crystal	case	functional	remark	result
V_P near the HfO2/InP(001) interface with In termination	interface 1 (HfO2 on the upper cation-terminated (001) face of InP), 8.0 Å into InP, bonded to 4 In	HSE06	one site in one model; a metastable level; not converged with the cell's size; this method missed its lab check; includes rebonding	position of the vertical +2 → +1 level above the top of the valence band of InP 0.78 eV; E_rel (q: +2 → +1, after the vertical transition) 0.77 eV; mass-weighted distortion ΔQ (+2/+1) 10.7 amu^½ Å
In_P close to the Al2O3–InP(001) interface, InP In-terminated	4.7 Å into the InP from interface 2, the lower cation-terminated (001) face of InP against Al2O3, at a site bonded to 4 In	HSE06	one site in one model; this method missed its lab check	position of the vertical 0 → -1 level above the top of the valence band of InP 1.31 eV; E_rel (q: 0 → -1, after the vertical transition) 0.33 eV; position of the vertical -1 → 0 level above the top of the valence band of InP 0.71 eV; E_rel (q: -1 → 0, after the vertical transition) 0.26 eV; mass-weighted distortion ΔQ (0/-1) 4.6 amu^½ Å